crystal; space group; functional; result
YMnRuSi2; I-4m2; r2SCAN meta-GGA; "NN Mn–Si separation 2.40 Å; NN Ru–Si separation 2.40 Å; NN Y–Si separation 3.07 Å"
Ce3Ru2In3; C2/m; r2SCAN meta-GGA; "NN Ce–Ru separation 2.24 Å; NN Ru–In separation 2.77 Å; distance between nearest indium atoms 3.24 Å; NN Ce–In separation 3.28 Å"
K2PaNpS4; P2/m; r²SCAN+rVV10; "NN Pa–S separation 2.78 Å; NN Np–S separation 2.83 Å; NN K–S separation 3.14 Å"
ScVO2(SeO3)2; P21/c; r2SCAN meta-GGA; "NN V–O separation 1.58 Å; NN Se–O separation 1.67 Å; NN Sc–O separation 2.07 Å"
Sc3C2; R-3c; r2SCAN meta-GGA; NN Sc–C separation 2.29 Å
MgSnTeO6; P-31c; r2SCAN meta-GGA; "NN Te–O separation 1.93 Å; NN Sn–O separation 2.06 Å; NN Mg–O separation 2.18 Å"
Cs2NaCrO4; P21; r²SCAN+U; "NN Cr–O separation 1.69 Å; NN Na–O separation 2.32 Å; NN Cs–O separation 3.04 Å"
potassium ditungstate; P2_1/c; r2SCAN meta-GGA; "NN W–O separation 1.76 Å; NN K–O separation 2.68 Å"
Ba2Ca4Rh; I4/mmm; r2SCAN meta-GGA; "NN Ca–Rh separation 2.67 Å; NN Ba–Ca separation 4.08 Å"
RbLiGa2H8; R-3; r2SCAN meta-GGA; "NN Ga–H separation 1.58 Å; NN Li–H separation 2.03 Å; NN Rb–H separation 2.93 Å"
Ba4LaBi3O12; Im-3m; r2SCAN meta-GGA; "NN Bi–O separation 2.11 Å; NN La–O separation 2.29 Å; NN Ba–O separation 3.11 Å"
manganese sulphate; F-43m; r²SCAN+U; "NN S–O separation 1.47 Å; NN Mn–O separation 2.01 Å"
Li4Sr2CaAs4; Immm; r2SCAN meta-GGA; "distance between nearest arsenic atoms 2.52 Å; distance between nearest lithium atoms 2.66 Å; NN Li–As separation 2.67 Å; NN Ca–As separation 3.07 Å; NN Li–Sr separation 3.14 Å"
La3Ni2Ru4; P-1; r2SCAN meta-GGA; "distance between nearest ruthenium atoms 2.51 Å; NN Ni–Ru separation 2.66 Å; NN La–Ni separation 2.99 Å"
RbCu2IBr2; P2_1/m; r²SCAN+rVV10; "NN Cu–Br separation 2.48 Å; NN Cu–I separation 2.64 Å; NN Rb–Br separation 3.41 Å"
KLi2Au2As2; R-3m; r2SCAN meta-GGA; "NN Au–As separation 2.54 Å; NN Li–Au separation 2.72 Å; NN K–As separation 3.49 Å"
EuAt2; P-3m1; r²SCAN+rVV10; NN Eu–At separation 3.33 Å
KCaBiF6; P-6; r2SCAN meta-GGA; "NN Bi–F separation 2.37 Å; NN Ca–F separation 2.37 Å; NN K–F separation 2.52 Å"
Hf2TiNi3PdAs4; Pm; r2SCAN meta-GGA; "NN Ni–As separation 2.32 Å; NN Pd–As separation 2.49 Å; NN Hf–As separation 2.59 Å; NN Ti–As separation 2.65 Å"
Ca2Zn6Ga; P-3m1; r2SCAN meta-GGA; "distance between nearest zinc atoms 2.55 Å; NN Zn–Ga separation 2.69 Å; NN Ca–Zn separation 3.08 Å"
LaWN3; P4mm; r2SCAN meta-GGA; "NN W–N separation 1.79 Å; NN La–N separation 2.54 Å"
Ba3CoSb2O9; P-3m1; r²SCAN+U; "NN Sb–O separation 1.95 Å; NN Co–O separation 2.13 Å; NN Ba–O separation 2.86 Å"
Y4InTe3; Cmmm; r²SCAN+rVV10; "NN Y–In separation 2.99 Å; NN Y–Te separation 3.09 Å"
C7H12ClNO3S; P-1; r²SCAN+rVV10; NN H–Cl separation 2.00 Å
Ti2SnS4; C2/m; r2SCAN meta-GGA; "NN Ti–S separation 2.43 Å; NN Sn–S separation 2.83 Å"
AcOsH5; Cmcm; r2SCAN meta-GGA; "NN Os–H separation 1.70 Å; NN Ac–H separation 2.51 Å"
CsNaNbF6; P-31c; r2SCAN meta-GGA; "NN Nb–F separation 1.99 Å; NN Na–F separation 2.29 Å; NN Cs–F separation 3.01 Å"
orthorhombic TmRh4B4; -; r2SCAN meta-GGA; "distance between nearest boron atoms 1.76 Å; NN Rh–B separation 2.14 Å; NN Tm–Rh separation 2.87 Å"
CaMg11Zn; C2/m; r2SCAN meta-GGA; "NN Mg–Zn separation 2.86 Å; distance between nearest magnesium atoms 2.89 Å; NN Ca–Mg separation 3.60 Å"
Sc11Co4Ga9; Cmmm; r2SCAN meta-GGA; "NN Sc–Co separation 2.51 Å; NN Co–Ga separation 2.63 Å; NN Sc–Ga separation 2.83 Å"
C10H4Cl2N2S; P-1; r²SCAN+rVV10; "NN C–H separation 1.08 Å; NN C–N separation 1.29 Å; distance between nearest carbon atoms 1.37 Å; NN N–S separation 1.63 Å; NN C–Cl separation 1.71 Å"
Na3Tl5I8; R-3m; r²SCAN+rVV10; "NN Na–I separation 3.26 Å; NN Tl–I separation 3.39 Å"